crystal	case	method	remark	result
wurtzite GaN alloyed with B at 12.5% of the cation sites	single-domain, fully relaxed Ga₄₂B₆N₄₈ supercell, one special quasi-random structure	LDA	the same calculation in r2SCAN+rVV10 missed its lab check; functionals disagree widely	piezoelectric constant d33 1.8 pm/V; piezoelectric constant d33,f of a clamped film (along c) 1.24 pm/V
polar orthorhombic (Pca21) ZrO2 with Ca on 3.12% of the cation sites, compensating vacancies on 1.56% of the O sites and uncompensated vacancies on 1.56% of the O sites	stress-free, one quasi-random Zr31CaO62 cell, single domain, axis 1 the long one and 3 along the polarization as counted from fluorite	HSE06	not checked against measurements	piezoelectric constant d33 -1.7 pm/V; piezoelectric constant d31 -2.6 pm/V; piezoelectric constant d32 -2.6 pm/V; piezoelectric constant d15 -2.9 pm/V; piezoelectric constant d24 7.9 pm/V; piezoelectric constant d33,f of a clamped film (along c) -3.25 pm/V
ZrO₂ (polar orthorhombic, Pca2_1) with Sc on 6.25% of cation sites and O-site vacancies of which 1.56% of O sites are compensating and 1.56% uncompensated	zero stress, single Zr₃₀Sc₂O₆₂ SQS, single domain, axis 1 ∥ long axis, axis 3 ∥ P (fluorite reference)	GGA-PBEsol	not checked against measurements	piezoelectric constant d33 -3.0 pm/V; piezoelectric constant d31 -1.1 pm/V; piezoelectric constant d32 -2.8 pm/V; piezoelectric constant d15 -2.2 pm/V; piezoelectric constant d24 11.0 pm/V; piezoelectric constant d33,f of a clamped film (along c) -4.29 pm/V
Ba,Nb-codoped polar orthorhombic ZrO₂ (Pca2₁) with 3.12% Ba and 6.25% Nb on the cation sites	zero stress, single Zr₂₉Nb₂BaO₆₄ SQS, single domain, axis 1 ∥ long axis, axis 3 ∥ P (fluorite reference)	r²SCAN+rVV10	not checked against measurements	piezoelectric constant d33 -3.1 pm/V; piezoelectric constant d31 -4.3 pm/V; piezoelectric constant d32 -3.1 pm/V; piezoelectric constant d15 -2.9 pm/V; piezoelectric constant d24 10.7 pm/V; piezoelectric constant d33,f of a clamped film (along c) -5.42 pm/V
calcium- and tin-codoped wurtzite AlN, with 4.17% and 4.17% of cation sites occupied, respectively	single-domain, fully relaxed Al₄₄Ca₂Sn₂N₄₈ supercell, one special quasi-random structure	r²SCAN	the same calculation in r2SCAN+rVV10 missed its lab check	piezoelectric constant d33 5.8 pm/V; piezoelectric constant d31 -2.4 pm/V; piezoelectric constant d15 -3.0 pm/V; piezoelectric constant d33,f of a clamped film (along c) 4.34 pm/V
wurtzite Ga0.75Sc0.25N with In on 16.7% of the cation sites	stress-free, one quasi-random Ga28Sc12In8N48 cell, single domain	LDA	the same calculation in r2SCAN+rVV10 missed its lab check	piezoelectric constant d33 10.5 pm/V; piezoelectric constant d31 -4.4 pm/V; piezoelectric constant d15 -4.4 pm/V; piezoelectric constant d33,f of a clamped film (along c) 6.16 pm/V
wurtzite GaN with Be on 18.8% of the cation sites and compensating vacancies on 6.25% of the N sites	stress-free, one quasi-random Ga39Be9N45 cell, single domain	r²SCAN	the same calculation in r2SCAN+rVV10 missed its lab check	piezoelectric constant d33 2.9 pm/V; piezoelectric constant d31 -1.6 pm/V; piezoelectric constant d15 -2.8 pm/V; piezoelectric constant d33,f of a clamped film (along c) 2.06 pm/V
polar o-Hf₀.₂₅Zr₀.₇₅O₂ with 6.25% of the cations replaced by Ba and 3.12% of the O sites left vacant as compensation	zero stress, single Zr₂₃Hf₇Ba₂O₆₂ SQS, single domain, axis 1 ∥ long axis, axis 3 ∥ P (fluorite reference)	HSE06	not checked against measurements	piezoelectric constant d33 -2.1 pm/V; piezoelectric constant d31 -4.0 pm/V; piezoelectric constant d32 -5.1 pm/V; piezoelectric constant d15 -9.1 pm/V; piezoelectric constant d24 4.1 pm/V; piezoelectric constant d33,f of a clamped film (along c) -4.55 pm/V